Calculated properties

wurtzite GaN (space group P63mc), B on Ga's site next to interstitial N, charge +2, Cs symmetry, local vibrational mode: the 10th highest of 11, in a phonon gap
functional: r2SCAN
share of the mode's kinetic energy (on an N 1.46 Å from the defect's B): 0.56
share of the mode's kinetic energy (on the defect's B): 0.22
share of the mode's kinetic energy (on an N 1.47 Å from the defect's B): 0.04
share of the mode's kinetic energy (on an N 1.40 Å from the defect's N): 0.03
angle of the motion from the c axis (for the defect's B): 88 degrees

Au (space group #225), Y solute
functional: optB86b-vdW on r2SCAN geometries
remark: the same calculation in r2SCAN missed its lab check on differences between solutes
equilibrium activation energy of diffusion by vacancies, from its most stable site: 1.22 eV

reaction Ir(hfac)(CO)2* → Ir(hfac)(CO)* + CO* on Ir(111) precovered with 5.6 NH per nm², 1.61 nm² cell, hfac: hexafluoroacetylacetonate
functional: harmonic transition-state theory on RPBE//rev-vdW-DF2
remark: the layer has a lower arrangement that the search missed; the barrier may be too high, as the path starts above the reactants' lowest state; counts from the reactant's rearranged layer; the top may be too high, as its layer is in a higher form than the reactant's; the search may have missed a lower arrangement of the layer; may be too fast, as any rise to the separated fragments isn't counted
log10 of the reaction probability per collision from the gas (300 °C, if the layer doesn't block it): -9.0

cubic ZnS (F-43m) with Al on 1.56% of the Zn sites (4.0×10²⁰ cm⁻³), periodic array of neutral dopants, at the undoped r2SCAN lattice, no spin-orbit coupling
functional: TASK on r2SCAN geometries
remark: not checked against measurements
band velocity relative to the undoped band's (corrected for the array's band folding, at the Fermi surface): 1
spectral weight kept by the unfolded band (at the Fermi surface): 98 %
share of the band on Al (at the Fermi surface): 0.9 %
share of the band on the replaced atom before doping (at the Fermi surface): 0.7 %

AlSb (space group F-43m), in tension along [111], other stresses relaxed
functional: r2SCAN
true tensile stress (at 15% tensile strain): 10.8 GPa
true tensile stress (at 17.5% tensile strain): 11.1 GPa
true tensile stress (at 20% tensile strain): 10.7 GPa

a (110) superlattice of rock-salt MgO and ZnO, 3 and 1 cation planes in turn, stress-free
functional: r2SCAN+rVV10
remark: not checked against measurements
energy relative to 0.75 rock-salt MgO + 0.25 wurtzite ZnO: 34.3 meV per formula unit

interstitial P in the subsurface of Co/Si-terminated CoSi2(110), areal phosphorus concentration 1.2 nm⁻², lowest-energy configuration with the atom 2.15–4.3 Å below the surface
functional: rev-vdW-DF2
vibrational frequency of P in the fixed host (lowest of three modes): 297 cm⁻¹
vibrational frequency of P in the fixed host (middle of three modes): 357 cm⁻¹
vibrational frequency of P in the fixed host (highest of three modes): 370 cm⁻¹

hydroxylated rutile SnO2(110), with 4.7 terminal OH and 4.7 bridging OH per nm², O atom (in CH3O3S; bonded to S, and to Sn of the surface) of the adsorbed product of the step OH* + MeSO3H → O3SMe* + H2O, coverage 0.78 per nm²
functional: r2SCAN ΔSCF on r2SCAN+rVV10 geometries
remark: its lab check passed, but had no case like this; the product may have lower forms
core-level O 1s binding energy (from the vacuum level of the adsorbate-free surface, calibrated to one measured line): 537.38 eV
core-level O 1s binding-energy shift (relative to the substrate's own line): 1.38 eV
initial-state part of the O 1s shift (relative to the substrate's own line): 0.25 eV
final-state (screening) part of the O 1s shift (relative to the substrate's own line): 1.13 eV

WSi2N4 homobilayer, layers parallel, sliding from AbBcBbA BcCaCcB into AbBcBbA CaAbAaC stacking, under -2% biaxial strain, stacking listed bottom to top, anions in uppercase
functional: r2SCAN+rVV10
remark: not checked against measurements
lattice constant (fixed at the lone layer's with this strain): 2.837 Å
change in the electrostatic potential step (vacuum above minus below): -212.6 mV
switchable 2D polarization (half the magnitude of the change in the vertical dipole per area): 0.941 pC/m
interlayer binding energy: 27.42 meV/Å²
sliding barrier: 10.90 meV per unit cell
sliding barrier per area: 1.563 meV/Å²

the intermediate in the aqueous cleavage of the Si-N bond of Si(OH)3-NHSiH3 (a cluster model of silicon nitride) by H3PO4, no further explicit waters, etchant at 1 mol/L, associative path; at this point: adduct
functional: ωB97M-V/SMD//B3LYP-D4
Si-N Wiberg bond order (bond to the leaving group): 0.42
intrinsic atomic orbital charge on the central Si: 1.86 e
intrinsic atomic orbital charge on the leaving N: -0.94 e

the gas-phase ligand exchange MoH(O)2Br + SiH4 → MoH2(O)2 + SiH3Br
functional: transition-state theory with Eckart tunneling on PW6B95-D3(BJ)//ωB97X-D3(BJ)
remark: not checked against measurements
log10 of the rate constant in cm³ molecule⁻¹ s⁻¹ (100 °C, high-pressure limit): -24.9
log10 of the rate constant in cm³ molecule⁻¹ s⁻¹ (200 °C, high-pressure limit): -22.4
log10 of the rate constant in cm³ molecule⁻¹ s⁻¹ (300 °C, high-pressure limit): -20.8
log10 of the rate constant in cm³ molecule⁻¹ s⁻¹ (400 °C, high-pressure limit): -19.7

amorphous indium-zinc oxide (2:1 In:Zn), O atom (bonded to 3 In and 1 Zn at 2.11 to 2.17 Å), melt-quench model no. 7, without defects
functional: r2SCAN with semicore states
remark: such values missed their lab check; a learned potential made the glass
quadrupole coupling C_Q of ¹⁷O: 2.23 MHz